Computed values

Calculations on a C atom (in C3H9Si; bonded to 3 H and Si; one of 3 alike) of reacted SiMe3(NHSiMe3) (split into C3H9Si (on O) and C3H10NSi (on Hf)) on bare (-111) surface of monoclinic HfO2 (coverage 0.76 per nm²) with HSE06 ΔSCF on r2SCAN+rVV10 geometries (remark: not checked against measurements; other products may be lower) yield a core-level C 1s binding-energy shift (relative to C bonded to 3 H and Si in gaseous SiMe3(NHSiMe3)) of -0.06 eV. Calculations on the Si-C pair (SiAl–CO) in corundum (aluminum oxide) (charge -1, atom: C with 1 Si at 1.72 Å and 3 Al at 1.86 to 1.93 Å, part of the defect) with PBEsol ΔSCF on r2SCAN geometries (remark: such values missed their lab check; less sure, as charge may have moved towards the hole) yield a C 1s core-level shift with respect to C_Al in the +1 charge state of -12.12 eV. With r2SCAN ΔSCF on r2SCAN+rVV10 geometries, we obtain for a C atom (in CH3; bonded to 3 H, and to Ru of the surface) of the adsorbed product of the step Pt(MeCp)Me3 → Pt(MeCp)Me2* + Me* on Ru(0001)-p(2×2)-O (θ = 1/4, hcp sites) (coverage 0.99 per nm²) (remark: not checked against measurements; the product may have lower forms) a core-level C 1s binding-energy shift (relative to C bonded to 3 H and C in gaseous Pt(MeCp)Me3, after adding the adsorbate-free surface's work function) of -3.06 eV, an initial-state part of the C 1s shift (relative to C bonded to 3 H and C in gaseous Pt(MeCp)Me3, after adding the adsorbate-free surface's work function) of 0.08 eV and a final-state (screening) part of the C 1s shift (relative to C bonded to 3 H and C in gaseous Pt(MeCp)Me3, after adding the adsorbate-free surface's work function) of -3.14 eV. With r2SCAN ΔSCF on r2SCAN+rVV10 geometries, we obtain for a C atom (in C3H9O3Si; bonded to 3 H and O) of the adsorbed product of the step O-SiMe3* + O3 → O-SiMe2(OOOMe)* (earlier: SiMe3(NMe2) binds at O-H and loses NMe2 as HNMe2) on silanol-terminated SiO2 (α-cristobalite, (101) face) with 4.9 single ≡Si–OH sites per nm² (coverage 0.61 per nm²) (remark: not checked against measurements; the product may have lower forms) a C 1s core-level shift relative to C bonded to 3 H and one Si in gas-phase SiMe3(NMe2) of 2.81 eV, an initial-state shift ΔE_init(C 1s) relative to C bonded to 3 H and Si in a free Me3SiNMe2 molecule of 3.06 eV and a relaxation contribution to the C 1s XPS chemical shift (referenced to C with 3 H and one Si as bonded neighbors in TMSDMA vapor) of -0.25 eV. With PBEsol ΔSCF on r2SCAN+rVV10 geometries, we obtain for a C atom (bonded to 3 H and Al, and to Ir of the surface) of intact adsorbed AlMe2(OiPr) on bare Ir(111) slab (coverage 0.98 per nm²) (remark: not checked against measurements; partly dissociated, with a bond stretched by over 18%) a binding-energy shift of the C 1s photoelectron peak, vacuum-referenced by adding the adsorbate-free surface's work function, relative to C attached to 3 H and one Al in gas-phase Me2AlOiPr of -0.29 eV. With RPBE ΔSCF on r2SCAN+rVV10 geometries, we obtain for a C atom (bonded to 4 C) of intact adsorbed tBuCOOH on bare Mo(110) slab (coverage 0.89 per nm²) (remark: not checked against measurements) a core-level C 1s binding-energy shift (relative to C bonded to 4 C in gaseous tBuCOOH, after adding the adsorbate-free surface's work function) of -1.33 eV. With HSE06 ΔSCF on r2SCAN+rVV10 geometries, we obtain for a C atom (bonded to 2 O, and to Si of the surface) of intact adsorbed CO2 on bare Si(100), with buckled dimers (p(2×2)) (coverage 0.85 per nm²) (remark: not checked against measurements; less sure, as electrons probably drifted into a level that the hole pulls down) a C 1s BE shift from C with 2 bonded O neighbors in CO2 vapor of -5.59 eV. Calculations on the H-C pair (H_i–C_N) in β-silicon nitride (P63/m) (charge 0, on the N site with 3 Si at 1.73 to 1.74 Å, atom: C with 1 H at 1.11 Å and 3 Si at 1.82 Å, part of the defect) with HSE06 ΔSCF on r2SCAN geometries (remark: such values missed their lab check) yield a C 1s core-level shift with respect to C_Si in the 0 charge state of -6.44 eV.